Task: estimate the HSE result for a random alloy of Cu2ZnGeS3Se (I-42m, No. 121).
Answer: band gap to the lowest conduction band at (0.5, 0.5, 0) on the Brillouin zone boundary 1.62 eV

Q: What does HSE give for a random alloy of Ga1.9Al0.1Se3 (Cc, No. 9)?
A: The E_c(k ≈ (0.36, 1, −0.37)) − E_VBM is 2.45 eV.

Task: estimate the HSE result for a random alloy of Sr0.1Ca0.9WO4 (I4_1/a, No. 88).
Answer: E_c(k ≈ (0.36, 0.54, 0)) − E_VBM 6.00 eV

Q: What does HSE give for a random alloy of Ti0.256Zr0.744S2 (P-3m1)?
A: The E_c(k ≈ (0, 0.35, 0.33)) − E_VBM is 1.56 eV.

Task: estimate the HSE result for a random alloy of In0.631Ga0.369P (F-43m, No. 216).
Answer: band gap from the valence band maximum to the conduction band edge at L 2.25 eV

Task: estimate the HSE result for a random alloy of Cu2ZnSn0.25Ge0.75S4 (Pmn2_1, No. 31).
Answer: E_c(k ≈ (0, 0, 0.34)) − E_VBM 1.98 eV

Task: estimate the HSE result for a random alloy of Hf0.9Zr0.1O2 (Pbca).
Answer: E_c(k ≈ (0.37, 0, 0)) − E_VBM 5.88 eV

Q: What does HSE give for a random alloy of CuAl0.9Sc0.1O2 (R-3m, No. 166)?
A: The band gap to the lowest conduction band at (0.5, 0, 0.5) on the Brillouin zone boundary is 3.67 eV and the E_c(k ≈ (0.46, 0, 1.02)) − E_VBM is 3.79 eV.